Calculated properties

reaction Ir(hfac)(CO)2(g) + (CH3)2NNH2(g) → Ir(s) + 2 CF3CHO(g) + CH3NCH2(g) + HCN(g) + 2 CO(g) + 1/2 H2(g), hfac: hexafluoroacetylacetonate / rev-vdW-DF2 (remark: this method missed its lab check, putting depositions too far uphill) / reaction energy without zero-point or thermal corrections: 3.86 eV / ΔG_rxn (200 °C, each gas at 1 bar): -0.23 eV / ΔG_rxn (300 °C, each gas at 1 bar): -0.97 eV / ΔG_rxn (400 °C, each gas at 1 bar): -1.71 eV
the reaction NiCp(NO)(g) + 1/2 (CH3)3CNH2(g) → Ni(s) + 9/4 C2H4(g) + 3/2 HCN(g) + CO(g) / r2SCAN+rVV10//rev-vdW-DF2 (remark: this method missed its lab check, putting depositions too far uphill) / reaction energy without zero-point or thermal corrections: 2.48 eV / ΔG_rxn (200 °C, each gas at 1 bar): -0.40 eV / ΔG_rxn (300 °C, each gas at 1 bar): -0.94 eV / ΔG_rxn (400 °C, each gas at 1 bar): -1.47 eV
reaction WO2Cl2(g) + 2 NH3(g) → W(s) + N2(g) + 2 HCl(g) + 2 H2O(g) / optB88-vdW//rev-vdW-DF2 (remark: this method missed its lab check, putting depositions too far uphill) / reaction energy without zero-point or thermal corrections: 2.70 eV / ΔG_rxn (200 °C, each gas at 1 bar): 1.22 eV / ΔG_rxn (300 °C, each gas at 1 bar): 0.96 eV / ΔG_rxn (400 °C, each gas at 1 bar): 0.70 eV
reaction Co(iPr-amd)2(g) + 17/10 SiH4(g) → Co(s) + 17/10 SiH3N(C(CH3)(NCH(CH3)2))(CH(CH3)2)(g) + 1/4 CH3CH2CH3(g) + 3/5 HCN(g) + 21/20 CH4(g), iPr-amd: N,N'-diisopropylacetamidinate / optB88-vdW//rev-vdW-DF2 (remark: this method missed its lab check, putting depositions too far uphill) / reaction energy without zero-point or thermal corrections: -1.87 eV / ΔG_rxn (200 °C, each gas at 1 bar): -2.63 eV / ΔG_rxn (300 °C, each gas at 1 bar): -2.80 eV / ΔG_rxn (400 °C, each gas at 1 bar): -2.96 eV
the reaction Cu(hfac)2(g) + Si2H6(g) → Cu(s) + 2 SiH3OC(CF3)(CHC(CF3)(O))(g), hfac: hexafluoroacetylacetonate / rev-vdW-DF2 (remark: this method missed its lab check, putting depositions too far uphill) / reaction energy without zero-point or thermal corrections: -1.62 eV / ΔG_rxn (200 °C, each gas at 1 bar): -1.74 eV / ΔG_rxn (300 °C, each gas at 1 bar): -1.77 eV / ΔG_rxn (400 °C, each gas at 1 bar): -1.81 eV
Mo(C6H6)2(g) + 9 CH3OH(g) → Mo(s) + 9 CO(g) + 12 CH4(g) / r2SCAN+rVV10//rev-vdW-DF2 (remark: this method missed its lab check, putting depositions too far uphill) / reaction energy without zero-point or thermal corrections: 0.13 eV / ΔG_rxn (200 °C, each gas at 1 bar): -8.54 eV / ΔG_rxn (300 °C, each gas at 1 bar): -10.10 eV / ΔG_rxn (400 °C, each gas at 1 bar): -11.64 eV
the reaction MoCl5(g) + 9/4 Si2H6(g) → MoSi2(s) + 5/2 SiCl2(g) + 27/4 H2(g) / rev-vdW-DF2 (remark: this method missed its lab check, putting depositions too far uphill) / reaction energy without zero-point or thermal corrections: -1.89 eV / ΔG_rxn (200 °C, each gas at 1 bar): -5.48 eV / ΔG_rxn (300 °C, each gas at 1 bar): -6.15 eV / ΔG_rxn (400 °C, each gas at 1 bar): -6.83 eV
reaction 1/2 [ScI3]2(g) + 5/2 SiH3N(CH3)2(g) → ScSi(s) + 5/2 CH3NCH2(g) + 3/2 SiI2(g) + 5 H2(g) / r2SCAN+rVV10//rev-vdW-DF2 (remark: this method missed its lab check, putting depositions too far uphill) / reaction energy without zero-point or thermal corrections: 7.70 eV / ΔG_rxn (200 °C, each gas at 1 bar): 3.35 eV / ΔG_rxn (300 °C, each gas at 1 bar): 2.59 eV / ΔG_rxn (400 °C, each gas at 1 bar): 1.82 eV